{"formula": "free-standing α-Ga2O3(0001) thin film (corundum, R-3c, 6 cation layers)", "case": "hkl in the 5.0 × 5.0 × 13.4 Å cell setting, 2 H2O/22 Å² adsorbed on each face", "xc": "r²SCAN+rVV10", "remark": "not checked against measurements", "energy relative to the bulk β (C2/m) phase and free H2O at 0 K [meV per cation]": -75.7, "energy of the crystal that it was cut from relative to the bulk β (C2/m) phase [meV per cation]": -1.3}